Computed values

[VF6]³⁻ in aqueous solution, six-coordinate octahedral, total spin 1 by B3LYP-D4/C-PCM with 12 explicit outer waters => V–F bond length (avg.) 1.964 Å, count of donated hydrogen bonds to outer-sphere water 0.00, number of H-bonds accepted by the solute from the outer waters 10
[VF3(OH)(H2O)2] in aqueous solution, octahedral, one unpaired electron by B3LYP-D4/C-PCM with 12 explicit outer waters (remark: a species often fell apart among outer waters) => V–F bond length (avg.) 1.809 Å, average vanadium–hydroxide bond distance 1.810 Å, average V–O distance to the coordinated water molecules 2.131 Å, count of donated hydrogen bonds to outer-sphere water 5, number of H-bonds accepted by the solute from the outer waters 3
[VF(OH)(H2O)4]+ in aqueous media, six-coordinate octahedral, total spin 1 by B3LYP-D4/C-PCM with 12 explicit outer waters => V–F bond length (avg.) 1.880 Å, average vanadium–hydroxide bond distance 1.904 Å, average V–O distance to the coordinated water molecules 2.098 Å, count of donated hydrogen bonds to outer-sphere water 9, number of H-bonds accepted by the solute from the outer waters 4